Computed values

CsSnS3 in P-1, #2 was studied in DFT-PBEsol, where its a-axis lattice constant equals 6.748 Å, its length of lattice vector b equals 7.430 Å, its c-axis lattice parameter equals 7.623 Å, its calculated density equals 3.711 g cm⁻³ and its avg. NN distance rNN equals 2.567 Å. When CsSnS3 (P-1) is measured, the density is 3.78 g/cm³ (triclinic, single crystal, calculated from X-ray cell).

Within DFT-PBEsol, Ta8GaP3 in P422, #89 is found to have an atomic volume of 15.5 Å³/atom.

KHgSe in C2/m, #12 was studied in DFT-PBEsol, where its hole effective mass (harmonic mean over directions) equals 1.058 mₑ, its Voigt–Reuss–Hill shear modulus equals 9.15 GPa, its Hill-averaged Young's modulus equals 24.56 GPa, its polycrystalline Poisson's ratio ν (Hill average) equals 0.343 and its longitudinal sound velocity vl (polycrystalline) equals 2.557 km/s.

Within RPA@r2SCAN, ZrFe2Sn in Fm-3m, #225 is found to have a formation energy of -0.25 eV atom⁻¹.

Within DFT-PBEsol, Ba6MoW3O18 in R3, #146 is found to have an electron effective mass of 4.33 mₑ.

Within DFT-PBEsol, CoPt2Pd2 in I4/mmm, #139 is found to have a density of states within about 0.2 eV of the Fermi energy of 1.289 states/eV per atom, a spin polarization near the Fermi level of -18.78 %, a Voigt–Reuss–Hill shear modulus of 91.52 GPa, a Hill-averaged Young's modulus of 243.3 GPa, an elastic constant C11 of 414.0 GPa and an elastic constant C12 of 126.2 GPa.

AlB2-type CrB2 in P6/mmm was studied in DFT-r2SCAN, where its net spin moment equals 0.00 Bohr magnetons per atom.

Within DFT-PBEsol, MoN in P63/mmc, #194 (+2.4% uniaxial strain along [1-100]) is found to have a density of states within about 0.2 eV of the Fermi energy of 0.389 states/eV per atom, a strain energy Es of 9.170 meV/atom and a uniaxial stress (+ tensile, − compressive) of 12.33 GPa.